Task: estimate the r²SCAN+rVV10 result for a full inhibitor layer of diethyl disulfide (bound by Et2S2 → Et2S2*) on amorphous HfO2 with 6.7 OH per nm² (1.19 nm² cell, 0.8 molecules per nm²) (remark: one more molecule would fit; one patch of a glass that a learned potential made; this layer may not form).
Answer: ⟨d(S–Hf)⟩ for bonds to the surface 2.99 Å, mean Q_Bader of a molecule's largest adsorbed fragment 0.05 e and Δμ per cell vs. the uninhibited surface (positive for positive end outward) 0.25 e Å